DFT-r2SCAN run on Sr2GdOsO6 (C2/m) finished: largest sphere-integrated spin magnetisation = 6.82 μB
r²SCAN+rVV10 run on Gd1 P1 S3 Se1 (P21/m) finished: largest sphere-integrated spin magnetisation = 6.98 μB
DFT-r2SCAN run on intermetallic LaFeGa2 (Cmcm) finished: largest sphere-integrated spin magnetisation = 2.73 μB
DFT-r2SCAN run on VMn2NiP2 (Pmc21) finished: largest sphere-integrated spin magnetisation = 3.53 μB, min E(other magnetic orders) − min E(altermagnetic orders) = -23 meV per magnetic atom
r²SCAN+U run on Sr2Mo2O5N (Pmmm) finished: largest sphere-integrated spin magnetisation = 0.97 μB
r²SCAN+U+rVV10 run on Br5 Cl1 Cs2 Mo1 (Fmm2) finished: largest sphere-integrated spin magnetisation = 1.47 μB
DFT-r2SCAN run on intermetallic NbVGa (Imma) finished: largest sphere-integrated spin magnetisation = 0.69 μB, min E(other magnetic orders) − min E(altermagnetic orders) = -4.4 meV per magnetic atom
r²SCAN+rVV10 run on indium chromium sulfide InCrS3 (Cmc21) finished: largest sphere-integrated spin magnetisation = 2.79 μB, min E(other magnetic orders) − min E(altermagnetic orders) = -8.1 meV per magnetic atom